Calculated properties

Formula  Symmetry  System  Functional  Result
Ti$_{4}$Sb$_{2}$Se$_{3}$S$_{8}$  P$\bar{1}$, No. 2  -  r²SCAN+rVV10  G-modulus 14 GPa; Young's modulus E 37 GPa
PbCd$_{2}$S$_{3}$  Pmn2$_{1}$, No. 31  carriers: holes  HSE06  smallest eigenvalue of the HSE06 hole effective mass tensor 1.14 m0; m$_{h}$* in the heaviest direction (HSE06) 1.70 m0; assured hole density-of-states effective mass (HSE06) 3.34 m0; p-type Fermi surface complexity factor calculated with the HSE06 hybrid functional 4.5; assured hole Fermi surface complexity factor (HSE06) 4.1; minimum same-k energy spacing between the topmost valence band and the next near the valence band maximum in HSE06 0.05 eV
Sc$_{6}$UO$_{12}$  R$\bar{3}$, No. 148  -  r2SCAN  magnetic moment per atom 0.0 μ_B/atom
Sb16Se21S3  P-1  -  r²SCAN+rVV10  density ρ 5.58 g/cm3; E$_{hull}$ (compound itself excluded from the hull) 2 meV atom⁻¹; atomization energy per atom 3.06 eV per atom
SrMg$_{2}$N$_{2}$  P$\bar{3}$m1, No. 164  -  HSE06  calculated minimum vertical gap between the valence and conduction bands 2.95 eV; calculated band gap with SOC 2.94 eV; density ρ 3.83 g/cm3; E$_{hull}$ (compound itself excluded from the hull) -22 meV atom⁻¹
Th3Pt5  P-62m  -  r2SCAN  magnetic moment per atom 0.0 μ_B/atom
Th$_{3}$PaC$_{4}$ (3 1 $\bar{1}$)  C2/m, No. 12  -  r²SCAN+rVV10  work function 2.4 eV
Co$_{2}$O$_{3}$  C2/m, No. 12  -  r²SCAN+U  ΔH$_{f}$ -1.1 eV per atom
ZnBeS$_{2}$ (01$\bar{1}$8)  R3m, No. 160  -  r2SCAN  surface energy per unit area 0.6 J/m²
Ba$_{7}$Nb$_{28}$O$_{43}$  P2/m, No. 10  neutral oxygen vacancy (VO)  r2SCAN  vacancy-induced change in total magnetic moment 0.00 μ_B
ScSb$_{3}$Se$_{6}$ (0 0 1)  P2$_{1}$/c, No. 14  slab: large  the study of adsorption in HSE06+D4 (starting from r²SCAN+rVV10's structures)  ΔE$_{ads}$(CO) at the HSE06-D4 level -0.64 eV
LiVIr2  Fm-3m  -  r²SCAN+rVV10  bulk modulus 253 GPa
ThRu$_{2}$Si$_{2}$ (1 1 1)  Fddd, No. 70  -  r2SCAN  work function 3.4 eV
Cu$_{4}$Ga$_{3}$AlTe$_{8}$  P$\bar{4}$, No. 81  hydrogen at an interstitial site (H$_{\mathrm{i}}$)  r²SCAN+rVV10, against HSE06's band edges  trap depth of the deepest defect level, relative to the nearest band edge 0.44 eV; donor ionization energy 0.67 eV; acceptor charge transition level referenced to the VBM 0.44 eV; defect formation energy of interstitial hydrogen in the +1 charge state for E$_{F}$ at the top of the valence band 1.50 eV
IrPt$_{3}$Sb$_{4}$ (10$\bar{1}$3)  P$\bar{3}$m1, No. 164  -  r2SCAN  surface energy per unit area 0.8 J/m²
Ti4TaNbO13  P2/m  -  r2SCAN  bulk modulus 193 GPa